hcp Li was studied in SevenNet-l3i5 (machine-learned potential), where its elastic constant C11 equals 13.25 GPa, its elastic constant C12 equals 19.38 GPa, its elastic constant C13 equals 7.86 GPa, its elastic constant C33 equals 19.45 GPa and its elastic constant C44 equals 1.90 GPa.
SiCl4 (I-43m) was studied in r2SCAN+D3(BJ), where its elastic constant C11 equals 3.75 GPa, its elastic constant C12 equals 4.95 GPa and its elastic constant C44 equals 5.17 GPa.
Within MACE-MPA-0 (machine-learned potential), SbAuF6 (R-3, no. 148) is found to have an elastic constant C11 of 8.54 GPa, an elastic constant C12 of 12.41 GPa, an elastic constant C13 of 11.81 GPa, an elastic constant C33 of 17.29 GPa and an elastic constant C44 of -7.89 GPa.
Within r2SCAN, CaTeSe2 (P4mm, no. 99) is found to have an elastic constant C11 of 112.3 GPa, an elastic constant C12 of 60.64 GPa, an elastic constant C13 of 0.33 GPa, an elastic constant C33 of 75.22 GPa and an elastic constant C44 of -6.91 GPa.
Within PET-OMAD-S (machine-learned potential), In2Pb5 (R-3m, no. 166) is found to have an elastic constant C11 of 39.50 GPa, an elastic constant C12 of 42.55 GPa, an elastic constant C13 of 30.58 GPa, an elastic constant C33 of 64.29 GPa and an elastic constant C44 of -1.10 GPa.
ZrMoSi2C4 (P3m1, no. 156) was studied in PBEsol (remark: doubtful: the cell is unstable against strain in DFT), where its elastic constant C11 equals 311.0 GPa, its elastic constant C12 equals 123.6 GPa, its elastic constant C13 equals 124.7 GPa, its elastic constant C33 equals 354.3 GPa and its elastic constant C44 equals -30.82 GPa.
Within SevenNet-0 (machine-learned potential), SnTiO3 (I4/m, no. 87) is found to have an elastic constant C11 of 63.54 GPa, an elastic constant C12 of 25.77 GPa, an elastic constant C13 of 45.70 GPa, an elastic constant C33 of 158.9 GPa and an elastic constant C44 of -143.1 GPa.
Within PET-OMat-S (machine-learned potential), In2AsSb2P5 (I-4m2, no. 119) (remark: doubtful: it relaxed to a cell whose proportions differ from the given one's by over 8%) is found to have an elastic constant C11 of 56.74 GPa, an elastic constant C12 of 92.92 GPa, an elastic constant C13 of 32.10 GPa, an elastic constant C33 of 29.26 GPa and an elastic constant C44 of -41.49 GPa.